a-In-Zn-O (cation ratio In:Zn = 2:1), In atom (with a share of the trapped electrons; neighbours O at 2.15, 2.23, 2.25 and 2.37 Å; nearest metal In at 3.02 Å; 3.83 Å from the defect) at interstitial H (charge -1; as a hydroxyl; nearest metals In at 2.6 Å, In at 2.8 Å, In at 2.8 Å, In at 2.8 Å and In at 3.2 Å); r2SCAN meta-GGA (remark: not checked against measurements; a learned potential made the glass; it may ionize in a larger cell; metals trap two of the electrons, and in HSE06 such forms are almost never as stable as charge +1; includes a lasting rearrangement of the glass; without the cell's charged background, about 0.2 eV higher per unit of positive charge; with the core hole its sign may differ); initial-state chemical shift of the In 1s binding energy from its mean in the defect-free film 0.57 eV; initial-state chemical shift of the In 1s XPS binding energy from the same atom's defect-free value 0.16 eV